We ran PBEsol on HSE06 geometries on Ge on In's site next to Mg on In's site in bixbyite In2O3 (Ia-3) (charge +1, spin 1/2, on the In site with 6 O at a mean 2.18 Å and the In site with 6 O at a mean 2.19 Å, about C1 symmetry, nucleus: In with 6 O at 2.16 to 2.32 Å, 2.32 Å from the atom with the most spin) (remark: a lower, rearranged state exists; the isotropic part lacks core polarization) and found that its indium-115 isotropic HFC constant is -61.6 MHz and its axial hyperfine parameter b for indium-115 (with A∥ = a + 2b) is -1.74 MHz.

When Co_Ga in indium gallium zinc oxide (P2/m, no. 10) (Ga and Zn ordered in rows, charge -1, spin 3/2, about Cs symmetry, nucleus: In with 6 O at 2.15 to 2.22 Å, 3.6 Å from the atom with the most spin, mean of 2 alike) is calculated with HSE06 hybrid DFT (remark: rough, as it's sensitive to the k-mesh; the isotropic part lacks core polarization), the indium-115 isotropic HFC constant is 4.78 MHz and the axial hyperfine parameter b for indium-115 (with A∥ = a + 2b) is 0.46 MHz.

We ran HSE06 hybrid DFT on a Cd_In-Cd_In pair in zinc-blende indium monophosphide (F-43m, no. 216) (charge -1, spin 1/2, about C2v symmetry, nucleus: In with 4 P at 2.55 to 2.57 Å, 6.4 Å from the atom with the most spin, mean of 2 alike) (remark: probably depends on the cell's size; rough, as it's sensitive to the k-mesh; the isotropic part lacks core polarization) and found that its indium-115 isotropic HFC constant is -36.3 MHz and its axial hyperfine parameter b for indium-115 (with A∥ = a + 2b) is 6.32 MHz.